DFT results

At the optB88-vdW//rev-vdW-DF2 level, the reaction Ru(C6H6)(tmm)* → Ru(cyclo[CCHCHCHCHCH])(tmm)* + H* on Ru(0001) (tmm: trimethylenemethane) (remark: this method puts whole depositions too far uphill) shows a reaction energy E_rxn, non-interacting separate adsorbates of -2.86 eV.